First-principles data

TaNb4VN6 (tantalum niobium vanadium nitride) in P-6; BLYP; density of states within about 0.4 eV of the Fermi level: 0.252 states/eV per atom; energy of mixing from Ta5VN6 and Nb5VN6 in the P-6 structure: 1.779 meV/atom
Li2AuAlAs2 (lithium gold aluminum arsenide) in R3m; r²SCAN; density of states within about 0.4 eV of the Fermi level: 0.095 states/eV per atom
Li-Ag-Al compound LiAg2Al in Fm-3m, neutral missing Al atom, 32 atoms per supercell; GGA-PBE (remark: doubtful); density of states within about 0.4 eV of the Fermi level: 0.281 states/eV per atom
AlB2-type LuB2; GGA-PBEsol; density of states within about 0.4 eV of the Fermi level: 0.283 states/eV per atom; Drude plasma energy (mean over directions): 5.914 eV; Drude plasma energy (in the basal plane): 6.024 eV; Drude plasma energy (along c): 5.687 eV; resistivity times mean free path, ρλ (mean over directions): 10.02 10⁻¹⁶ Ω m²; resistivity times mean free path, ρλ (in the basal plane): 9.413 10⁻¹⁶ Ω m²
TaMoSe4 (tantalum molybdenum selenide) in P-6m2, neutral Cu interstitial defect, 24 atoms per supercell; r2SCAN+rVV10 (remark: doubtful); density of states within about 0.4 eV of the Fermi level: 0.228 states/eV per atom
PbSnS3 (lead tin sulfide) in R3m, In substituting for Pb, +0.8% biaxial strain in the (0001) plane (indexed on the ordered cell), 25% In doping; LDA; density of states within about 0.4 eV of the Fermi level: 0.244 states/eV per atom
HfZrTi2N2 (hafnium zirconium titanium nitride) in Cmmm, neutral missing Zr atom, 24 atoms per supercell; GGA-PBEsol; density of states within about 0.4 eV of the Fermi level: 0.606 states/eV per atom
CrTi5ZrN7 (chromium titanium zirconium nitride) in I4mm, Fe substituting for Ti (site 5 of 5), 20% Fe-doped; GGA-PBEsol; density of states within about 0.4 eV of the Fermi level: 0.520 states/eV per atom; spin polarisation near the Fermi level: -17.68 %; net spin moment of the cell: 4.055 μB; largest spin moment on one atom: 1.887 μB
TaNb3PN3 in Pm; r²SCAN; density of states within about 0.4 eV of the Fermi level: 0.124 states/eV per atom; energy of mixing from TaNb3N4 and TaNb3P4 in the Pmm2 structure: 222.3 meV/atom
L12 La3In, neutral missing In atom, 32 atoms per supercell; LDA; density of states within about 0.4 eV of the Fermi level: 1.287 states/eV per atom
NbWTe4 (niobium tungsten telluride) in P-6m2, neutral Nb self-interstitial, 24 atoms per supercell; MS2; density of states within about 0.4 eV of the Fermi level: 0.440 states/eV per atom
La-Y compound La3Y in P6_3/mmc, Ca substituting for Y, 1 out of 6; GGA-PBE; density of states within about 0.4 eV of the Fermi level: 1.758 states/eV per atom
Ta2Nb2CN3 in P3m1; GGA-PBE; density of states within about 0.4 eV of the Fermi level: 0.335 states/eV per atom
Pd3Ga7 in Im-3m; r²SCAN; density of states within about 0.4 eV of the Fermi level: 0.232 states/eV per atom
SrLaCuO4 (strontium lanthanum copper oxide) in I4mm, neutral missing La atom, 35 atoms per supercell; GGA-PBEsol; density of states within about 0.4 eV of the Fermi level: 0.306 states/eV per atom
TaIrSi (tantalum iridium silicide) in Pnma; LDA; density of states within about 0.4 eV of the Fermi level: 0.332 states/eV per atom